Simulation summary

According to r2SCAN+rVV10, the (110) surface of cubic RhPdZnIn intermetallic in F-43m has a workfunction of 4.76 eV.

According to DFT-r2SCAN, the (01-15) surface of rhombohedral ScTi$_{2}$Tc$_{4}$ intermetallic in R-3m has a workfunction of 3.82 eV.